Simulation summary

1. MnPtZn$_2$ (space group Pmmn): r²SCAN field gradient Vzz (Mn) 3.01 ×10²¹ V/m², field gradient's asymmetry (Mn) 0.60, quadrupole coupling size (Mn) 24.0 MHz, highest NQR line (Mn) 6.78 MHz, field gradient Vzz (Zn) 1.94 ×10²¹ V/m², field gradient's asymmetry (Zn) 0.99